Q: What does DFT (r2SCAN) give for Li2TiN2 (space group P42/nmc)?
A: The shear modulus is 65 GPa and the Young's modulus is 163 GPa.

Task: estimate the r²SCAN+rVV10 result for BaCo3O6 (space group Cmcm).
Answer: shear modulus 58 GPa and Young's modulus 150 GPa

Task: estimate the r²SCAN+rVV10 result for Al2SbAs (space group P3m1).
Answer: shear modulus 36 GPa and Young's modulus 92 GPa

Q: What does DFT (r2SCAN) give for InMo2O4 (space group P-1)?
A: The shear modulus is 34 GPa and the Young's modulus is 83 GPa.

Task: estimate the DFT (r2SCAN) result for Si39C41 (space group Pm).
Answer: shear modulus 204 GPa and Young's modulus 473 GPa

Q: What does DFT (r2SCAN) give for Zr6Al4N3 (space group Cmcm)?
A: The shear modulus is 94 GPa and the Young's modulus is 235 GPa.

Q: What does DFT (r2SCAN) give for Ca3SbBO3 (space group P63/mmc)?
A: The shear modulus is 46 GPa and the Young's modulus is 112 GPa.

Q: What does DFT (r2SCAN) give for H2Si4C4O (space group R-3m)?
A: The shear modulus is 55 GPa and the Young's modulus is 131 GPa.